Calculated properties

## Y2Rh4Al3Ga (Amm2)
PET-MAD-S 1.6 (machine-learned potential) results
VRH shear modulus G: 48.30 GPa
Hill Young's modulus EH: 128.1 GPa
max. Γ phonon freq. (computed cell): 389.1 cm^-1
E_mix (ref. YRh2Ga2 and YRh2Al2, both I4/mmm): -4.080 meV/atom
ν_VRH: 0.327
aggregate compressional wave velocity VP: 5.192 km/s

## LiBiOSe (P4/nmm)
MACE-MPA-0+D3(BJ) (machine-learned potential) results
VRH shear modulus G: 35.52 GPa
Hill Young's modulus EH: 91.48 GPa
elastic constant C11: 137.2 GPa
elastic constant C12: 53.37 GPa
elastic constant C13: 43.60 GPa
elastic constant C33: 100.5 GPa

## Mg3CuGa3Ge2 (P-62m)
MACE-MPA-0 (machine-learned potential) results
VRH shear modulus G: 18.87 GPa
Hill Young's modulus EH: 51.10 GPa
elastic constant C11: 79.37 GPa
elastic constant C12: 49.74 GPa
elastic constant C13: 44.46 GPa
elastic constant C33: 88.13 GPa

## Ta2Si3C5 (P3m1)
MACE-MPA-0 (machine-learned potential) results
VRH shear modulus G: 73.85 GPa
Hill Young's modulus EH: 194.7 GPa
elastic constant C11: 304.3 GPa
elastic constant C12: 115.6 GPa
elastic constant C13: 120.0 GPa
elastic constant C33: 286.2 GPa

## In2AlAs3 (P-3m1)
DFT (PBEsol) results
VRH shear modulus G: 26.41 GPa
Hill Young's modulus EH: 71.03 GPa
elastic constant C11: 111.5 GPa
elastic constant C12: 53.64 GPa
elastic constant C13: 65.11 GPa
elastic constant C33: 96.46 GPa

## SrLuZn2Ga2 (P-3m1)
SevenNet-l3i5 (machine-learned potential) results
VRH shear modulus G: 23.46 GPa
Hill Young's modulus EH: 61.52 GPa
elastic constant C11: 109.3 GPa
elastic constant C12: 49.70 GPa
elastic constant C13: 37.49 GPa
elastic constant C33: 56.29 GPa

## Mg2Hg2ZnTe5 (R3m)
PET-OMat-S (machine-learned potential) results
VRH shear modulus G: 13.27 GPa
Hill Young's modulus EH: 35.29 GPa
elastic constant C11: 55.88 GPa
elastic constant C12: 25.80 GPa
elastic constant C13: 21.90 GPa
elastic constant C33: 60.46 GPa

## Ba2Sb2O2Te3 (C2/m)
DFT (PBEsol) results
VRH shear modulus G: 20.62 GPa
Hill Young's modulus EH: 51.55 GPa
max. Γ phonon freq. (computed cell): 543.8 cm^-1
ν_VRH: 0.250
aggregate compressional wave velocity VP: 3.195 km/s
polycrystalline transverse sound velocity: 1.845 km/s

## CaSc2ZrO6 (R3)
MACE-MPA-0+D3(BJ) (machine-learned potential) results
VRH shear modulus G: 69.32 GPa
Hill Young's modulus EH: 180.0 GPa
elastic constant C11: 268.6 GPa
elastic constant C12: 130.6 GPa
elastic constant C13: 88.78 GPa
elastic constant C33: 207.2 GPa

## ordered In0.8Al0.2P0.8Sb0.2 (Imm2)
PET-OMAD-S (machine-learned potential) results
VRH shear modulus G: 27.23 GPa
Hill Young's modulus EH: 71.21 GPa
ν_VRH: 0.307
Vickers hardness predicted by an empirical model: 4.112 GPa
aggregate compressional wave velocity VP: 4.568 km/s
polycrystalline transverse sound velocity: 2.409 km/s

## NaAuSnSe2 (P2/c)
DFT (PBEsol) results
VRH shear modulus G: 10.99 GPa
Hill Young's modulus EH: 28.99 GPa
ν_VRH: 0.319
aggregate compressional wave velocity VP: 2.566 km/s
polycrystalline transverse sound velocity: 1.323 km/s

## LuAlCO (R-3m)
SevenNet-l3i5+D3(BJ) (machine-learned potential) results
VRH shear modulus G: 104.8 GPa
Hill Young's modulus EH: 263.8 GPa
elastic constant C11: 325.1 GPa
elastic constant C12: 97.04 GPa
elastic constant C13: 121.6 GPa
elastic constant C33: 313.6 GPa

## SrCaAgP (F-43m)
MACE-MPA-0 (machine-learned potential) results
VRH shear modulus G: 11.35 GPa
Hill Young's modulus EH: 30.63 GPa
elastic constant C11: 70.39 GPa
elastic constant C12: 15.63 GPa
elastic constant C44: 5.69 GPa
ν_VRH: 0.349

## ordered Sc0.4In0.2Al0.4N (R-3m)
PET-MAD-S 1.6 (machine-learned potential) results
VRH shear modulus G: 151.6 GPa
Hill Young's modulus EH: 370.1 GPa
elastic constant C11: 438.5 GPa
elastic constant C12: 130.5 GPa
elastic constant C13: 89.57 GPa
elastic constant C33: 491.9 GPa

## MoSi2C3 (P63mc)
MACE-MPA-0 (machine-learned potential) results
VRH shear modulus G: 104.5 GPa
Hill Young's modulus EH: 262.5 GPa
elastic constant C11: 327.2 GPa
elastic constant C12: 87.37 GPa
elastic constant C13: 110.5 GPa
elastic constant C33: 349.1 GPa

## MgPd2Ga (P4/mmm)
SevenNet-l3i5 (machine-learned potential) results
VRH shear modulus G: 29.05 GPa
Hill Young's modulus EH: 81.12 GPa
elastic constant C11: 162.7 GPa
elastic constant C12: 102.8 GPa
elastic constant C13: 120.8 GPa
elastic constant C33: 161.5 GPa